Simulation summary

Calculations on the B–Se pair (neutral atoms, isolated) (collision: head-on, energy: CM frame, electronic state: lowest found) with scalar-relativistic Hartree-Fock (remark: not checked against measurements) yield a distance of closest approach (at 1 eV) of 1.379 Å, a distance of closest approach (at 3 eV) of 1.324 Å, a distance of closest approach (at 10 eV) of 1.200 Å, a distance of closest approach (at 30 eV) of 1.021 Å, a distance of closest approach (at 100 eV) of 0.762 Å and a distance of closest approach (at 300 eV) of 0.542 Å.
Calculations on the reaction [C4H9S]* + Ru(EtCp)2 → EtCp* + [C4H9S]Ru(EtCp) (Ru(EtCp)2 = bis(ethylcyclopentadienyl)ruthenium) at a full inhibitor layer of butanethiol (bound by BuSH + OH* → C4H9S* + H2O; 3.1 per nm²) on OH-terminated amorphous Ta₂O₅ (4.7 OH nm⁻²) (surface cell area 1.27 nm², p = 10 Pa) with transition-state theory on r2SCAN+rVV10 (remark: not checked against measurements; from a constrained structure, not a true saddle; one patch of a glass that a learned potential made; the separated products may be too high; the slab has a lower form; with estimated vibrations) yield a log10 of the net rate per site in s⁻¹, ignoring competing reactions (150 °C) of -29.1, a log10 of the net rate per site in s⁻¹, ignoring competing reactions (250 °C) of -24.0 and a log10 of the net rate per site in s⁻¹, ignoring competing reactions (350 °C) of -20.5.
Calculations on gaseous Zn(NMe2) (name: (dimethylamido)zinc) with ωB97X-D3(BJ) yield a zero-point energy of 2.202 eV.
With DFT (LDA), we obtain for anatase TiO2 with 2 Nd for Ti and 1 O vacancy in 8 formula units (lowest arrangement found, stress-free, space group P1, the ideal anatase cell's axes a ≤ b, single domain at 0 K and fixed strain) (remark: the same calculation in r2SCAN+rVV10 missed its lab check; the anatase cell is probably only metastable; the anatase cell is partly reconstructed) a permittivity between fields of ±1 MV/cm (along a) of 21.1, a polarization induced by 1 MV/cm (along a, in the stiffer sense) of 1.78 μC/cm², an energy density stored at 1 MV/cm (along a, in the stiffer sense) of 0.88 J/cm³, a polarization induced by 1 MV/cm (along a, in the softer sense) of 1.79 μC/cm² and an energy density stored at 1 MV/cm (along a, in the softer sense) of 0.89 J/cm³.
With PBE0-D3(BJ)//ωB97X-D3(BJ), we obtain for the gas-phase dissociative electron attachment e⁻ + RuF2(CO)4 → RuF(CO)4 + F⁻ (remark: not checked against measurements) a thermochemical threshold energy at 0 K of 0.53 eV.
Calculations on randomly placed Al vacancies in IrAl [Pm-3m] (concentration 24% on the aluminum sublattice, 11.8 per 100 sites overall) with DFT-PBEsol yield a shortest distance from Al to the nearest Al of 2.69 Å, a shortest distance from Al to the nearest Ir of 2.43 Å and a shortest distance from Ir to the nearest Ir of 2.42 Å.
Calculations on aqueous [Ni(HPO4)(H2O)5] (octahedral, triplet, ligand bound by 1 phosphoryl O, protonated at phosphoryl O; ligand, in any protonation state: phosphate) with ωB97M-V/SMD//B3LYP-D4 with no outer waters yield an intrinsic atomic orbital charge on Ni of 1.39 e, an intrinsic atomic orbital charge on the HPO4 ligand of -1.65 e, a mean intrinsic atomic orbital charge per water ligand of 0.05 e, an intrinsic atomic orbital charge on the most positive H of 0.434 e and a spin population on Ni of 1.78.
Calculations on Gd-doped layered hexagonal GaN (8.33% of cation sites, layers held flat) (on a wurtzite-phase (0001) template at +1% epitaxial strain, single quasirandom Ga₄₄Gd₄N₄₈ supercell) with r2SCAN+rVV10 yield a mean Bader charge of Ga of 1.68 e, a mean Bader charge of Gd of 1.90 e and a mean Bader charge of N of -1.70 e.
Calculations on the reaction of the OH⁻ anion with Si(OSiH₃)₂Cl–OSiH₃ (model compound for SiO₂) that cleaves the Si–O linkage in water (microsolvated by 3 extra waters, 1 mol/L etchant, associative route) with PBE0-D3(BJ)/SMD//B3LYP-D4 (remark: this method missed its lab check; the change with temperature is unreliable) yield a log10 of the Eyring rate per bond in s⁻¹ (80 °C, 1 mol/L of etchant) of 1.3.
Calculations on an intermediate of the gas-phase reaction Al(CH3CH(CH3)O)(CH3)2 + Si(OCH3)(OSiH3)3 → Al(CH3O)(CH3)2 + Si(OSiH3)3(OCH(CH3)2) (singlet, with both the old and the new bonds; second reactant: a molecular model of a methoxy group; surface modeled: silica) with ωB97X-D3(BJ) yield an entropy at 298 K and 1 bar relative to the separated reactants of -274.2 J/(mol K) and a total Hirshfeld charge on the first reactant's atoms of 0.13 e.
Calculations on the reaction CH3I* → CH3* + I* on Si-terminated MnP-type RhSi(011) (axes b < a < c) with harmonic transition-state theory on r2SCAN+rVV10//rev-vdW-DF2 (remark: the same calculation in rev-vdW-DF2 missed its lab check on barriers) yield a log10 of the forward rate constant in s⁻¹ (200 °C) of 6.3, a log10 of the forward rate constant in s⁻¹ (300 °C) of 7.3, a log10 of the forward rate constant in s⁻¹ (400 °C) of 8.0, a log10 of the backward rate constant in s⁻¹ (300 °C, per site at unit coverages) of -7.5 and a log10 of the reaction probability per collision from the gas (300 °C) of -1.6.
With r2SCAN+rVV10//rev-vdW-DF2, we obtain for C₂H₂* on Al-terminated θ-CuAl₂(001) (remark: the same calculation in rev-vdW-DF2 missed its lab check on binding energies) a harmonic free energy of adsorption at 10 Pa (200 °C) of -1.24 eV, a harmonic free energy of adsorption at 10 Pa (300 °C) of -0.99 eV and a harmonic free energy of adsorption at 10 Pa (400 °C) of -0.74 eV.
Calculations on Si0.5Ge0.5(100)-(2×1), with one H on each dimer atom, after replacing 1.6 H per nm² by F (1.23 nm² cell) with r2SCAN+rVV10 (remark: from a provisional projection; one random arrangement of the alloy) yield a mean ICOHP of the intact back bonds to Ge, Si before the modification (surface Si bonded to 1 F of the added atoms) of -5.32 eV and a mean ICOHP of the intact back bonds to Ge, Si after the modification (surface Si bonded to 1 F of the added atoms) of -5.46 eV.
With optB88-vdW//r2SCAN+rVV10, we obtain for an inhibitor layer of benzenethiol (bound by PhSH → C6H5* + S* + ½ H2) on bare W(110) (1.48 nm² cell) (remark: r2SCAN+rVV10 missed its lab check on layers' densities and losses; the first product reacted further; this form may be reached only by further steps) a saturation coverage (until sites run out or further molecules gain over 2.0 eV less than the first) of 2.0 molecules per nm².
Calculations on the transition state for the gas-phase ligand-exchange reaction SiF₄ + Zn(C₂H₅)₂ → SiF₃CH₂CH₃ + Zn(C₂H₅)F (singlet PES) with ωB97X-D3(BJ) yield a Zn-F distance (forming bond) of 2.32 Å and a Zn-F Mayer bond order (forming bond) of 0.14.
With DFT (LDA), we obtain for polar orthorhombic (Pca21) Hf0.5Zr0.5O2 with Y on 6.25% of the cation sites and Ta on 6.25% of the cation sites (stress-free, one quasi-random Hf14Zr14Y2Ta2O64 cell, uniform polarization reversal through the tetragonal structure) (remark: the same calculation in r2SCAN+rVV10 missed its lab check; real films switch at far lower fields) an intrinsic coercive field from the path's steepest slope (forward) of 12.6 MV/cm and an intrinsic coercive field from the path's steepest slope (backward) of 13.1 MV/cm.